Computed values

- amorphous Se-Ge-Sb (29 at.% Ge and 11 at.% Sb, balance Se): r2SCAN+rVV10 (remark: a learned potential made the glass) mass density ρ_m 4.637 g/cm^3, elastic modulus (E) 19.9 GPa, mean coordination number 2.71, average nearest-neighbor bond length 2.463 Å, energy of formation -0.182 eV/atom
- amorphous silicon phosphorus boron oxide (Si₀.₅₆P₀.₂₄B₀.₂O₂.₀₂): r2SCAN+rVV10 (remark: a learned potential made the glass) mass density ρ_m 2.240 g/cm^3, elastic modulus (E) 55.3 GPa, average number of nearest neighbors per cation 3.89, average nearest-neighbor bond length 1.561 Å, energy of formation -2.70 eV/atom
- amorphous lanthanum silicon hafnium oxide (La₀.₆Si₀.₃₃Hf₀.₀₇O₁.₇): r2SCAN+rVV10 (remark: a learned potential made the glass) mass density ρ_m 5.469 g/cm^3, elastic modulus (E) 80.7 GPa, average number of nearest neighbors per cation 6.04, average nearest-neighbor bond length 2.291 Å, energy of formation -3.54 eV/atom
- amorphous aluminum magnesium lutetium oxide (Al₀.₅₇Mg₀.₃₃Lu₀.₁O₁.₃₃₅): r2SCAN+rVV10 (remark: a learned potential made the glass) mass density ρ_m 3.900 g/cm^3, elastic modulus (E) 137 GPa, average number of nearest neighbors per cation 4.74, average nearest-neighbor bond length 1.938 Å, energy of formation -3.20 eV/atom
- amorphous Te-S-Ge (35 at.% S and 15 at.% Ge, balance Te): r2SCAN+rVV10 (remark: a learned potential made the glass) mass density ρ_m 4.465 g/cm^3, elastic modulus (E) 18.3 GPa, mean coordination number 2.39, average nearest-neighbor bond length 2.500 Å, energy of formation -0.0536 eV/atom
- amorphous Si88Sr12 oxynitride with 26% N: r2SCAN+rVV10 (remark: a learned potential made the glass) mass density ρ_m 2.804 g/cm^3, elastic modulus (E) 104 GPa, average number of nearest neighbors per cation 4.41, average nearest-neighbor bond length 1.871 Å, energy of formation -2.45 eV/atom
- amorphous Te-Se-Ga (22 at.% Se and 9 at.% Ga, balance Te): r2SCAN+rVV10 (remark: a learned potential made the glass) mass density ρ_m 5.420 g/cm^3, elastic modulus (E) 20.6 GPa, mean coordination number 2.40, average nearest-neighbor bond length 2.690 Å, energy of formation -0.0329 eV/atom
- amorphous Se-S-Sb (13 at.% S and 5 at.% Sb, balance Se): r2SCAN+rVV10 (remark: a learned potential made the glass) mass density ρ_m 4.036 g/cm^3, elastic modulus (E) 11.6 GPa, mean coordination number 2.06, average nearest-neighbor bond length 2.361 Å, energy of formation 0.0731 eV/atom